{"formula": "scandium nickel antimonide ScNi5Sb", "sg": "P4/mmm", "xc": "DFT-r2SCAN", "ωp [eV]": 2.47, "√⟨v_F²⟩ [×10⁵ m/s]": 4.29, "ρ0 × λ [×10⁻¹⁶ Ω m²]": 38.0, "smallest intraband plasma frequency [eV]": 2.26, "max. plasma freq. [eV]": 2.84, "electrical resistivity times electron mean free path (ρ·λ) for transport along the best axis [×10⁻¹⁶ Ω m²]": 30.3}
{"formula": "GdPdP", "sg": "P63/mmc", "xc": "DFT-r2SCAN", "ωp [eV]": 2.78, "√⟨v_F²⟩ [×10⁵ m/s]": 4.47, "ρ0 × λ [×10⁻¹⁶ Ω m²]": 32.6, "smallest intraband plasma frequency [eV]": 2.07, "max. plasma freq. [eV]": 3.08, "electrical resistivity times electron mean free path (ρ·λ) for transport along the best axis [×10⁻¹⁶ Ω m²]": 29.1}
{"formula": "Sc3RuGaAl2Ge2", "sg": "Amm2", "xc": "DFT-r2SCAN", "ωp [eV]": 2.01, "√⟨v_F²⟩ [×10⁵ m/s]": 3.42, "ρ0 × λ [×10⁻¹⁶ Ω m²]": 42.7, "smallest intraband plasma frequency [eV]": 1.71, "max. plasma freq. [eV]": 2.45, "electrical resistivity times electron mean free path (ρ·λ) for transport along the best axis [×10⁻¹⁶ Ω m²]": 29.2}
{"formula": "Pd-Pt-Ag compound PdPt2Ag6", "sg": "C2/m", "xc": "DFT-r2SCAN", "ωp [eV]": 5.18, "√⟨v_F²⟩ [×10⁵ m/s]": 7.09, "ρ0 × λ [×10⁻¹⁶ Ω m²]": 14.5, "smallest intraband plasma frequency [eV]": 4.73, "max. plasma freq. [eV]": 5.83, "electrical resistivity times electron mean free path (ρ·λ) for transport along the best axis [×10⁻¹⁶ Ω m²]": 13.1}
{"formula": "Sc-Cu-Ga compound ScCu3Ga2", "sg": "P63/mmc", "xc": "DFT-r2SCAN", "ωp [eV]": 4.84, "√⟨v_F²⟩ [×10⁵ m/s]": 6.56, "ρ0 × λ [×10⁻¹⁶ Ω m²]": 14.4, "smallest intraband plasma frequency [eV]": 2.89, "max. plasma freq. [eV]": 5.57, "electrical resistivity times electron mean free path (ρ·λ) for transport along the best axis [×10⁻¹⁶ Ω m²]": 10.9}
{"formula": "antiperovskite Ti3TlN", "xc": "DFT-r2SCAN", "ωp [eV]": 1.13, "√⟨v_F²⟩ [×10⁵ m/s]": 1.54, "ρ0 × λ [×10⁻¹⁶ Ω m²]": 66.1}
{"formula": "Sc-Hf-Ga compound ScHfGa2", "sg": "P4/mmm", "xc": "DFT-r2SCAN", "ωp [eV]": 5.25, "√⟨v_F²⟩ [×10⁵ m/s]": 5.55, "ρ0 × λ [×10⁻¹⁶ Ω m²]": 11.1, "smallest intraband plasma frequency [eV]": 4.51, "max. plasma freq. [eV]": 5.58, "electrical resistivity times electron mean free path (ρ·λ) for transport along the best axis [×10⁻¹⁶ Ω m²]": 9.88}
{"formula": "Ni-Pd-Sn compound NiPd2Sn4", "sg": "C2/m", "xc": "DFT-r2SCAN", "ωp [eV]": 5.50, "√⟨v_F²⟩ [×10⁵ m/s]": 7.66, "ρ0 × λ [×10⁻¹⁶ Ω m²]": 13.1, "smallest intraband plasma frequency [eV]": 4.28, "max. plasma freq. [eV]": 6.47, "electrical resistivity times electron mean free path (ρ·λ) for transport along the best axis [×10⁻¹⁶ Ω m²]": 9.91}
{"formula": "Ca-Sc-Ga compound Ca3ScGa4", "sg": "P4/mmm", "xc": "DFT-r2SCAN", "ωp [eV]": 4.82, "√⟨v_F²⟩ [×10⁵ m/s]": 6.48, "ρ0 × λ [×10⁻¹⁶ Ω m²]": 15.2, "smallest intraband plasma frequency [eV]": 3.86, "max. plasma freq. [eV]": 5.23, "electrical resistivity times electron mean free path (ρ·λ) for transport along the best axis [×10⁻¹⁶ Ω m²]": 13.3}
{"formula": "Y-Mn-Pd compound YMnPd6", "sg": "P4/mmm", "xc": "DFT-r2SCAN", "ωp [eV]": 3.76, "√⟨v_F²⟩ [×10⁵ m/s]": 3.41, "ρ0 × λ [×10⁻¹⁶ Ω m²]": 15.0, "smallest intraband plasma frequency [eV]": 3.04, "max. plasma freq. [eV]": 4.07, "electrical resistivity times electron mean free path (ρ·λ) for transport along the best axis [×10⁻¹⁶ Ω m²]": 13.6}
{"formula": "MgTiNi2", "sg": "P4/mmm", "xc": "DFT-r2SCAN", "ωp [eV]": 5.32, "√⟨v_F²⟩ [×10⁵ m/s]": 4.54, "ρ0 × λ [×10⁻¹⁶ Ω m²]": 8.19, "smallest intraband plasma frequency [eV]": 5.30, "max. plasma freq. [eV]": 5.34, "electrical resistivity times electron mean free path (ρ·λ) for transport along the best axis [×10⁻¹⁶ Ω m²]": 7.53}
{"formula": "potassium copper manganese telluride KCuMnTe3", "sg": "P21/m", "xc": "r2SCAN+rVV10", "ωp [eV]": 2.06, "√⟨v_F²⟩ [×10⁵ m/s]": 3.13, "ρ0 × λ [×10⁻¹⁶ Ω m²]": 41.3, "smallest intraband plasma frequency [eV]": 0.75, "max. plasma freq. [eV]": 2.76, "electrical resistivity times electron mean free path (ρ·λ) for transport along the best axis [×10⁻¹⁶ Ω m²]": 25.3}
{"formula": "BaEuAg2Se2F2", "sg": "P4mm", "xc": "DFT-r2SCAN", "ωp [eV]": 0.59, "√⟨v_F²⟩ [×10⁵ m/s]": 1.53, "ρ0 × λ [×10⁻¹⁶ Ω m²]": 449, "smallest intraband plasma frequency [eV]": 0.52, "max. plasma freq. [eV]": 0.63, "electrical resistivity times electron mean free path (ρ·λ) for transport along the best axis [×10⁻¹⁶ Ω m²]": 388}
{"formula": "Ba-La-Ni compound BaLa2Ni", "sg": "R3m", "xc": "DFT-r2SCAN", "ωp [eV]": 1.69, "√⟨v_F²⟩ [×10⁵ m/s]": 2.20, "ρ0 × λ [×10⁻¹⁶ Ω m²]": 41.3, "smallest intraband plasma frequency [eV]": 1.51, "max. plasma freq. [eV]": 1.78, "electrical resistivity times electron mean free path (ρ·λ) for transport along the best axis [×10⁻¹⁶ Ω m²]": 38.8}
{"formula": "Sc-Ni-Pt compound Sc2NiPt", "sg": "P4/mmm", "xc": "DFT-r2SCAN", "ωp [eV]": 6.41, "√⟨v_F²⟩ [×10⁵ m/s]": 6.53, "ρ0 × λ [×10⁻¹⁶ Ω m²]": 7.95, "smallest intraband plasma frequency [eV]": 6.26, "max. plasma freq. [eV]": 6.70, "electrical resistivity times electron mean free path (ρ·λ) for transport along the best axis [×10⁻¹⁶ Ω m²]": 7.58}
{"formula": "Sr-Mg-Au compound Sr2MgAu2", "sg": "C2/m", "xc": "DFT-r2SCAN", "ωp [eV]": 3.25, "√⟨v_F²⟩ [×10⁵ m/s]": 4.78, "ρ0 × λ [×10⁻¹⁶ Ω m²]": 24.9, "smallest intraband plasma frequency [eV]": 3.08, "max. plasma freq. [eV]": 3.43, "electrical resistivity times electron mean free path (ρ·λ) for transport along the best axis [×10⁻¹⁶ Ω m²]": 22.6}
{"formula": "copper manganese oxide CuMn2O4", "sg": "I41/amd", "xc": "r2SCAN+U", "ωp [eV]": 1.58, "√⟨v_F²⟩ [×10⁵ m/s]": 1.87, "ρ0 × λ [×10⁻¹⁶ Ω m²]": 38.4, "smallest intraband plasma frequency [eV]": 1.20, "max. plasma freq. [eV]": 2.14, "electrical resistivity times electron mean free path (ρ·λ) for transport along the best axis [×10⁻¹⁶ Ω m²]": 21.7}
{"formula": "Sc-Zn compound Sc3Zn8", "sg": "Immm", "xc": "DFT-r2SCAN", "ωp [eV]": 4.88, "√⟨v_F²⟩ [×10⁵ m/s]": 5.66, "ρ0 × λ [×10⁻¹⁶ Ω m²]": 12.7, "smallest intraband plasma frequency [eV]": 3.42, "max. plasma freq. [eV]": 6.36, "electrical resistivity times electron mean free path (ρ·λ) for transport along the best axis [×10⁻¹⁶ Ω m²]": 8.31}
{"formula": "iron tantalum germanide Fe2TaGe", "sg": "Fm-3m", "xc": "DFT-r2SCAN", "ωp [eV]": 3.69, "√⟨v_F²⟩ [×10⁵ m/s]": 5.08, "ρ0 × λ [×10⁻¹⁶ Ω m²]": 19.5}
{"formula": "rubidium ruthenium oxide Rb8Ru3O8", "sg": "C2/m", "xc": "r2SCAN+rVV10", "ωp [eV]": 0.34, "√⟨v_F²⟩ [×10⁵ m/s]": 0.41, "ρ0 × λ [×10⁻¹⁶ Ω m²]": 188, "smallest intraband plasma frequency [eV]": 0.17, "max. plasma freq. [eV]": 0.52, "electrical resistivity times electron mean free path (ρ·λ) for transport along the best axis [×10⁻¹⁶ Ω m²]": 83.8}
{"formula": "Sc-Ti-Fe compound ScTiFe4", "sg": "F-43m", "xc": "DFT-r2SCAN", "ωp [eV]": 3.58, "√⟨v_F²⟩ [×10⁵ m/s]": 4.05, "ρ0 × λ [×10⁻¹⁶ Ω m²]": 17.6, "transport spin polarisation [%]": 37}
{"formula": "Y-Mg-Zn compound YMg2Zn2", "sg": "I4/mmm", "xc": "DFT-r2SCAN", "ωp [eV]": 6.20, "√⟨v_F²⟩ [×10⁵ m/s]": 7.53, "ρ0 × λ [×10⁻¹⁶ Ω m²]": 9.95, "smallest intraband plasma frequency [eV]": 5.54, "max. plasma freq. [eV]": 6.51, "electrical resistivity times electron mean free path (ρ·λ) for transport along the best axis [×10⁻¹⁶ Ω m²]": 9.11}
{"formula": "Ca4MgIn5", "sg": "P4/mmm", "xc": "DFT-r2SCAN", "ωp [eV]": 5.54, "√⟨v_F²⟩ [×10⁵ m/s]": 8.84, "ρ0 × λ [×10⁻¹⁶ Ω m²]": 14.9, "smallest intraband plasma frequency [eV]": 4.82, "max. plasma freq. [eV]": 5.87, "electrical resistivity times electron mean free path (ρ·λ) for transport along the best axis [×10⁻¹⁶ Ω m²]": 13.6}
{"formula": "copper indium sulfide CuIn2S4", "sg": "Fd-3m", "xc": "DFT-r2SCAN", "ωp [eV]": 2.16, "√⟨v_F²⟩ [×10⁵ m/s]": 2.55, "ρ0 × λ [×10⁻¹⁶ Ω m²]": 28.1}